Relaxed structures from a DFT study of HF adsorbed on Si-terminated MnP-type RhSi(011) (axes b < a < c) precovered with 10.1 F per nm²

They can include metastable forms and reference structures, such as a clean host or a free molecule. Learned potentials proposed many of the starting structures, and made any amorphous part.

A slab (F17HRh48Si48), relaxed in rev-vdW-DF2 with the first 48 atoms held:
114
Lattice="13.2151 0 0 -5.5688 11.9845 0 0 0 22.5" pbc="T T F"
Si 12.645 1.027 6
Si 5.431 1.414 6
Si 7.949 4.023 6
Si 0.735 4.41 6
Si 3.253 7.019 6
Si 9.255 7.406 6
Si -1.443 10.016 6
Si 4.559 10.403 6
Rh 10.353 0.718 6.726
Rh 1.421 2.201 6.726
Rh 5.657 3.714 6.726
Rh 9.94 5.197 6.726
Rh 0.961 6.71 6.726
Rh 5.244 8.194 6.726
Rh -3.735 9.707 6.726
Rh 0.548 11.19 6.726
Rh 3.475 0.243 6.992
Rh 7.711 1.756 6.992
Rh -1.221 3.239 6.992
Rh 3.015 4.752 6.992
Rh 7.298 6.235 6.992
Rh -1.681 7.748 6.992
Rh 2.602 9.231 6.992
Rh 6.838 10.744 6.992
Si 3.701 2.543 7.718
Si 9.702 2.93 7.718
Si -0.995 5.539 7.718
Si 5.006 5.926 7.718
Si 7.524 8.535 7.718
Si 0.31 8.922 7.718
Si 2.828 11.531 7.718
Si -4.386 11.918 7.718
Si 0.161 2.173 8.795
Si 6.162 2.559 8.795
Si 8.68 5.169 8.795
Si 1.466 5.556 8.795
Si 3.984 8.165 8.795
Si -3.23 8.552 8.795
Si -0.712 11.161 8.795
Si 5.289 11.548 8.795
Rh 6.848 0.35 9.521
Rh 11.084 1.863 9.521
Rh 2.152 3.346 9.521
Rh 6.388 4.859 9.521
Rh -2.544 6.343 9.521
Rh 1.692 7.856 9.521
Rh 5.975 9.339 9.521
Rh -3.004 10.852 9.521
Rh 4.228 1.39 9.721
Rh 8.422 2.907 9.732
Rh -0.463 4.387 9.715
Rh 3.345 10.371 9.747
Rh 3.761 5.94 9.756
Rh 8.048 7.378 9.753
Rh -0.928 8.939 9.758
Rh 7.55 11.901 9.764
Si 10.458 4.077 10.436
Si 9.137 0.706 10.508
Si 1.915 1.094 10.491
Si 4.427 3.699 10.488
Si -0.259 6.681 10.511
Si 5.767 7.104 10.505
Si 8.25 9.707 10.532
Si 1.07 10.101 10.523
Si 5.596 0.458 11.64
Si 6.925 3.756 11.627
Si 2.233 6.754 11.626
Si 4.684 9.447 11.643
Si -2.468 9.78 11.61
Si 11.687 0.762 11.714
Si 0.887 3.44 11.672
Si 9.372 6.551 11.725
Rh 7.104 6.045 12.133
Rh 2.416 9.05 12.142
Rh 3.269 0.14 12.172
Rh -1.428 3.179 12.18
Rh 2.958 4.493 12.183
Rh -1.729 7.532 12.157
Rh 6.672 10.435 12.214
Rh 7.645 1.539 12.26
Rh 9.2 4.157 12.361
Rh 4.438 7.047 12.408
Rh -0.28 10.087 12.415
Rh 0.782 1.224 12.48
Rh 5.016 2.744 12.496
Rh 4.158 11.759 12.5
Rh 0.295 5.707 12.553
Rh 8.856 8.866 12.575
Si 9.888 2.046 13.297
Si -2.052 5.317 13.259
Si 2.542 2.478 13.603
Si 4.845 4.887 13.696
Si 0.112 7.939 13.702
Si -3.73 10.918 13.719
F 6.392 5.337 14.198
F 1.682 8.324 14.187
Si 7.263 0.392 14.271
F 5.227 8.15 14.306
Si 6.341 9.4 14.288
F 0.462 11.256 14.319
F 3.709 1.794 14.56
F -4.828 11.612 14.713
F -2.3 5.439 14.841
F -2.649 10.44 14.822
F 2.892 11.385 14.758
F 10.035 2.041 14.9
F 1.663 3.036 14.901
F 7.605 8.579 14.909
F 0.661 5.32 15.011
H 1.079 4.457 15.1
F 4.196 4.872 15.168
F -0.544 7.978 15.159
F 6.924 1.308 15.527
F 5.802 10.31 15.477

A slab (F17HRh48Si48), relaxed in rev-vdW-DF2 with the first 48 atoms held:
114
Lattice="13.2151 0 0 -5.5688 11.9845 0 0 0 22.5" pbc="T T F"
Si 12.645 1.027 6
Si 5.431 1.414 6
Si 7.949 4.023 6
Si 0.735 4.41 6
Si 3.253 7.019 6
Si 9.255 7.406 6
Si -1.443 10.016 6
Si 4.559 10.403 6
Rh 10.353 0.718 6.726
Rh 1.421 2.201 6.726
Rh 5.657 3.714 6.726
Rh 9.94 5.197 6.726
Rh 0.961 6.71 6.726
Rh 5.244 8.194 6.726
Rh -3.735 9.707 6.726
Rh 0.548 11.19 6.726
Rh 3.475 0.243 6.992
Rh 7.711 1.756 6.992
Rh -1.221 3.239 6.992
Rh 3.015 4.752 6.992
Rh 7.298 6.235 6.992
Rh -1.681 7.748 6.992
Rh 2.602 9.231 6.992
Rh 6.838 10.744 6.992
Si 3.701 2.543 7.718
Si 9.702 2.93 7.718
Si -0.995 5.539 7.718
Si 5.006 5.926 7.718
Si 7.524 8.535 7.718
Si 0.31 8.922 7.718
Si 2.828 11.531 7.718
Si -4.386 11.918 7.718
Si 0.161 2.173 8.795
Si 6.162 2.559 8.795
Si 8.68 5.169 8.795
Si 1.466 5.556 8.795
Si 3.984 8.165 8.795
Si -3.23 8.552 8.795
Si -0.712 11.161 8.795
Si 5.289 11.548 8.795
Rh 6.848 0.35 9.521
Rh 11.084 1.863 9.521
Rh 2.152 3.346 9.521
Rh 6.388 4.859 9.521
Rh -2.544 6.343 9.521
Rh 1.692 7.856 9.521
Rh 5.975 9.339 9.521
Rh -3.004 10.852 9.521
Rh 4.212 1.376 9.742
Rh -0.48 4.375 9.743
Rh 8.043 7.367 9.726
Rh -0.968 8.897 9.744
Rh 3.352 10.375 9.732
Rh 8.459 2.938 9.77
Rh 3.734 5.91 9.759
Rh 7.583 11.934 9.759
Si 8.242 9.684 10.447
Si 9.12 0.705 10.488
Si 1.94 1.11 10.523
Si 4.422 3.717 10.513
Si 10.464 4.101 10.512
Si -0.25 6.696 10.503
Si 5.745 7.084 10.515
Si 1.062 10.069 10.467
Si 5.534 0.552 11.633
Si 11.62 0.753 11.628
Si 0.869 3.469 11.639
Si 6.934 3.74 11.608
Si 9.409 6.372 11.636
Si 4.674 9.409 11.627
Si 2.319 6.752 11.716
Si -2.466 9.704 11.657
Rh -1.404 3.047 12.141
Rh 7.654 1.472 12.203
Rh 2.858 4.458 12.204
Rh 7.08 6.036 12.175
Rh 2.365 9.069 12.181
Rh 6.769 10.476 12.173
Rh -2.348 11.974 12.211
Rh -1.759 7.488 12.254
Rh 0.614 1.101 12.417
Rh 9.126 4.03 12.41
Rh 8.822 8.647 12.406
Rh -0.168 10.179 12.408
Rh 5.026 2.836 12.535
Rh 0.351 5.765 12.495
Rh 4.644 7.245 12.516
Rh 4.159 11.71 12.473
Si 0.442 8.029 13.32
Si -4.399 10.888 13.313
Si 1.465 11.546 13.587
Si 9.516 1.832 13.729
Si 5.705 4.844 13.747
Si 6.17 8.719 13.716
F 11.058 2.35 14.193
Si 2.463 3.572 14.332
F 9.837 5.209 14.315
Si -2.162 6.348 14.268
F 1.441 2.256 14.351
F 3.658 0.269 14.451
F 7.369 7.949 14.531
F 2.571 10.803 14.539
H 4.605 0.257 14.692
F 4.615 5.657 14.664
F 6.103 0.173 14.843
F -0.96 5.388 14.783
F 6.686 4.287 14.901
F 0.599 8.026 14.923
F 5.319 9.322 14.942
F -4.203 10.878 14.904
F 3.726 2.954 15.133
F 8.925 1.744 15.218
F 1.762 4.556 15.374
F -2.544 7.279 15.501

A slab (F17HRh48Si48), relaxed in rev-vdW-DF2 with the first 48 atoms held:
114
Lattice="13.2151 0 0 -5.5688 11.9845 0 0 0 22.5" pbc="T T F"
Si 12.645 1.027 6
Si 5.431 1.414 6
Si 7.949 4.023 6
Si 0.735 4.41 6
Si 3.253 7.019 6
Si 9.255 7.406 6
Si -1.443 10.016 6
Si 4.559 10.403 6
Rh 10.353 0.718 6.726
Rh 1.421 2.201 6.726
Rh 5.657 3.714 6.726
Rh 9.94 5.197 6.726
Rh 0.961 6.71 6.726
Rh 5.244 8.194 6.726
Rh -3.735 9.707 6.726
Rh 0.548 11.19 6.726
Rh 3.475 0.243 6.992
Rh 7.711 1.756 6.992
Rh -1.221 3.239 6.992
Rh 3.015 4.752 6.992
Rh 7.298 6.235 6.992
Rh -1.681 7.748 6.992
Rh 2.602 9.231 6.992
Rh 6.838 10.744 6.992
Si 3.701 2.543 7.718
Si 9.702 2.93 7.718
Si -0.995 5.539 7.718
Si 5.006 5.926 7.718
Si 7.524 8.535 7.718
Si 0.31 8.922 7.718
Si 2.828 11.531 7.718
Si -4.386 11.918 7.718
Si 0.161 2.173 8.795
Si 6.162 2.559 8.795
Si 8.68 5.169 8.795
Si 1.466 5.556 8.795
Si 3.984 8.165 8.795
Si -3.23 8.552 8.795
Si -0.712 11.161 8.795
Si 5.289 11.548 8.795
Rh 6.848 0.35 9.521
Rh 11.084 1.863 9.521
Rh 2.152 3.346 9.521
Rh 6.388 4.859 9.521
Rh -2.544 6.343 9.521
Rh 1.692 7.856 9.521
Rh 5.975 9.339 9.521
Rh -3.004 10.852 9.521
Rh 4.232 1.381 9.736
Rh -0.478 4.374 9.749
Rh 8.049 7.376 9.712
Rh -0.964 8.896 9.74
Rh 3.355 10.377 9.724
Rh 8.451 2.944 9.764
Rh 3.739 5.921 9.755
Rh 7.596 11.941 9.826
Si 9.122 0.716 10.476
Si 1.988 1.102 10.518
Si 4.418 3.711 10.477
Si 10.457 4.102 10.51
Si -0.257 6.694 10.492
Si 5.742 7.087 10.489
Si 8.244 9.695 10.526
Si 1.056 10.068 10.485
Si 11.708 0.765 11.648
Si 0.884 3.433 11.631
Si 9.435 6.381 11.643
Si 4.736 9.477 11.634
Si -2.416 9.725 11.626
Si 5.549 0.46 11.657
Si 6.909 3.726 11.661
Si 2.278 6.766 11.691
Rh -1.423 3.062 12.136
Rh 7.099 6.119 12.147
Rh 7.659 1.459 12.2
Rh 2.409 9.082 12.162
Rh 6.74 10.485 12.21
Rh -2.337 11.97 12.21
Rh 2.954 4.521 12.254
Rh -1.744 7.492 12.255
Rh 0.727 1.213 12.411
Rh 4.998 2.696 12.435
Rh 9.103 4.046 12.411
Rh 0.348 5.717 12.465
Rh 4.58 7.219 12.487
Rh 8.803 8.605 12.478
Rh -0.139 10.149 12.461
Rh 4.188 11.758 12.451
Si 5.171 4.993 13.271
Si 0.484 7.984 13.3
Si 1.529 11.498 13.637
Si 9.534 1.873 13.711
Si 6.655 8.071 13.657
Si -3.688 10.606 13.713
F 11.075 2.376 14.196
Si 2.592 3.414 14.291
F 9.867 5.201 14.317
Si -2.096 6.299 14.257
F 6.158 9.547 14.29
F 1.303 2.371 14.385
F -4.899 11.438 14.446
F 2.663 10.691 14.564
F 3.757 2.356 14.714
F -0.903 5.282 14.707
F 6.244 0.152 14.849
F 5.386 4.903 14.863
F 0.661 7.947 14.902
F 3.643 8.008 15.003
F -2.83 10.115 14.978
F 7.068 7.402 15.062
H 3.326 8.891 15.12
F 8.927 1.793 15.196
F -2.392 7.189 15.539
F 2.358 4.34 15.563

A slab (F17HRh48Si48), relaxed in rev-vdW-DF2 with the first 48 atoms held:
114
Lattice="13.2151 0 0 -5.5688 11.9845 0 0 0 22.5" pbc="T T F"
Si 12.645 1.027 6
Si 5.431 1.414 6
Si 7.949 4.023 6
Si 0.735 4.41 6
Si 3.253 7.019 6
Si 9.255 7.406 6
Si -1.443 10.016 6
Si 4.559 10.403 6
Rh 10.353 0.718 6.726
Rh 1.421 2.201 6.726
Rh 5.657 3.714 6.726
Rh 9.94 5.197 6.726
Rh 0.961 6.71 6.726
Rh 5.244 8.194 6.726
Rh -3.735 9.707 6.726
Rh 0.548 11.19 6.726
Rh 3.475 0.243 6.992
Rh 7.711 1.756 6.992
Rh -1.221 3.239 6.992
Rh 3.015 4.752 6.992
Rh 7.298 6.235 6.992
Rh -1.681 7.748 6.992
Rh 2.602 9.231 6.992
Rh 6.838 10.744 6.992
Si 3.701 2.543 7.718
Si 9.702 2.93 7.718
Si -0.995 5.539 7.718
Si 5.006 5.926 7.718
Si 7.524 8.535 7.718
Si 0.31 8.922 7.718
Si 2.828 11.531 7.718
Si -4.386 11.918 7.718
Si 0.161 2.173 8.795
Si 6.162 2.559 8.795
Si 8.68 5.169 8.795
Si 1.466 5.556 8.795
Si 3.984 8.165 8.795
Si -3.23 8.552 8.795
Si -0.712 11.161 8.795
Si 5.289 11.548 8.795
Rh 6.848 0.35 9.521
Rh 11.084 1.863 9.521
Rh 2.152 3.346 9.521
Rh 6.388 4.859 9.521
Rh -2.544 6.343 9.521
Rh 1.692 7.856 9.521
Rh 5.975 9.339 9.521
Rh -3.004 10.852 9.521
Rh 4.214 1.383 9.733
Rh -0.483 4.375 9.74
Rh 3.723 5.891 9.748
Rh 8.05 7.381 9.711
Rh -0.971 8.906 9.741
Rh 3.359 10.375 9.74
Rh 8.454 2.932 9.764
Rh 7.586 11.927 9.765
Si 5.734 7.075 10.448
Si 9.125 0.699 10.483
Si 1.948 1.101 10.508
Si 4.428 3.708 10.547
Si 10.455 4.099 10.508
Si -0.266 6.697 10.5
Si 8.287 9.693 10.48
Si 1.066 10.076 10.468
Si 11.62 0.753 11.604
Si 0.849 3.464 11.648
Si 6.928 3.72 11.596
Si 9.441 6.35 11.639
Si 5.522 0.587 11.655
Si 2.273 6.721 11.691
Si 4.683 9.391 11.702
Si -2.463 9.76 11.676
Rh 11.788 3.05 12.129
Rh 3.273 0.057 12.159
Rh 7.661 1.464 12.2
Rh 2.846 4.44 12.203
Rh 7.091 6.109 12.161
Rh 2.356 9.025 12.166
Rh 6.775 10.432 12.164
Rh -1.743 7.532 12.264
Rh 0.598 1.094 12.427
Rh 9.102 4.05 12.405
Rh 4.565 7.155 12.412
Rh 8.831 8.493 12.389
Rh -0.15 10.203 12.408
Rh 0.323 5.755 12.493
Rh 4.181 11.723 12.476
Rh 5.041 2.869 12.596
Si 0.439 8.038 13.317
Si 6.567 8.246 13.28
Si 1.419 11.594 13.649
Si 9.507 1.837 13.735
Si 5.836 4.875 13.766
Si 7.721 11.289 14.029
F 11.036 2.404 14.181
F 1.443 2.213 14.349
Si 2.537 3.481 14.308
F 9.876 5.243 14.334
Si -2.141 6.39 14.277
F 2.633 10.765 14.402
F -2.128 11.825 14.444
F 4.717 5.607 14.7
F -0.926 5.453 14.815
H -2.859 11.297 14.781
F 6.2 0.193 14.921
F 6.828 4.29 14.895
F 0.608 8.031 14.919
F 6.501 8.354 14.892
F -4.273 10.594 14.89
F 3.815 2.71 14.957
F 8.939 1.726 15.229
F 6.889 11.943 15.226
F 1.979 4.415 15.471
F -2.536 7.336 15.499

A slab (F16Rh48Si48), relaxed in rev-vdW-DF2 with the first 48 atoms held:
112
Lattice="13.2151 0 0 -5.5688 11.9845 0 0 0 22.5" pbc="T T F"
Si 12.645 1.027 6
Si 5.431 1.414 6
Si 7.949 4.023 6
Si 0.735 4.41 6
Si 3.253 7.019 6
Si 9.255 7.406 6
Si -1.443 10.016 6
Si 4.559 10.403 6
Rh 10.353 0.718 6.726
Rh 1.421 2.201 6.726
Rh 5.657 3.714 6.726
Rh 9.94 5.197 6.726
Rh 0.961 6.71 6.726
Rh 5.244 8.194 6.726
Rh -3.735 9.707 6.726
Rh 0.548 11.19 6.726
Rh 3.475 0.243 6.992
Rh 7.711 1.756 6.992
Rh -1.221 3.239 6.992
Rh 3.015 4.752 6.992
Rh 7.298 6.235 6.992
Rh -1.681 7.748 6.992
Rh 2.602 9.231 6.992
Rh 6.838 10.744 6.992
Si 3.701 2.543 7.718
Si 9.702 2.93 7.718
Si -0.995 5.539 7.718
Si 5.006 5.926 7.718
Si 7.524 8.535 7.718
Si 0.31 8.922 7.718
Si 2.828 11.531 7.718
Si -4.386 11.918 7.718
Si 0.161 2.173 8.795
Si 6.162 2.559 8.795
Si 8.68 5.169 8.795
Si 1.466 5.556 8.795
Si 3.984 8.165 8.795
Si -3.23 8.552 8.795
Si -0.712 11.161 8.795
Si 5.289 11.548 8.795
Rh 6.848 0.35 9.521
Rh 11.084 1.863 9.521
Rh 2.152 3.346 9.521
Rh 6.388 4.859 9.521
Rh -2.544 6.343 9.521
Rh 1.692 7.856 9.521
Rh 5.975 9.339 9.521
Rh -3.004 10.852 9.521
Rh 4.226 1.387 9.731
Rh 8.421 2.904 9.734
Rh -0.467 4.388 9.714
Rh 3.345 10.371 9.747
Rh 3.76 5.938 9.759
Rh 8.05 7.377 9.753
Rh -0.929 8.941 9.758
Rh 7.555 11.902 9.767
Si 10.449 4.078 10.435
Si 9.139 0.704 10.51
Si 1.921 1.093 10.514
Si 4.426 3.697 10.488
Si -0.271 6.699 10.477
Si 5.769 7.103 10.5
Si 8.256 9.707 10.536
Si 1.07 10.106 10.526
Si 0.878 3.417 11.627
Si 6.916 3.74 11.63
Si 2.238 6.754 11.626
Si 4.693 9.444 11.645
Si -2.458 9.771 11.614
Si 5.585 0.443 11.656
Si 11.702 0.756 11.718
Si 9.367 6.547 11.732
Rh 7.098 6.035 12.13
Rh 2.422 9.046 12.14
Rh 3.265 0.084 12.18
Rh -1.435 3.173 12.168
Rh 2.942 4.499 12.187
Rh -1.725 7.515 12.158
Rh 6.679 10.432 12.215
Rh 7.645 1.523 12.261
Rh 9.193 4.154 12.363
Rh 4.444 7.048 12.404
Rh -0.262 10.051 12.422
Rh 0.796 1.253 12.514
Rh 5.017 2.758 12.497
Rh 0.288 5.665 12.481
Rh 4.167 11.754 12.498
Rh 8.866 8.858 12.579
Si 9.888 2.042 13.295
Si -2.041 5.294 13.254
Si 2.296 2.726 13.725
Si 4.828 4.883 13.705
Si 0.144 7.829 13.696
Si -3.651 10.875 13.763
F 6.382 5.341 14.189
F 1.698 8.303 14.172
Si 7.277 0.369 14.271
F 5.236 8.145 14.306
Si 6.362 9.383 14.285
F 0.507 11.199 14.316
F 3.487 1.961 14.556
F -4.777 11.608 14.696
F -2.232 5.405 14.844
F 2.923 11.401 14.786
F 10.029 2.043 14.898
F 1.42 3.336 14.929
F 7.625 8.544 14.887
F -2.649 10.328 14.904
F 4.2 4.886 15.184
F -0.475 7.795 15.172
F 6.89 1.288 15.512
F 5.849 10.29 15.489
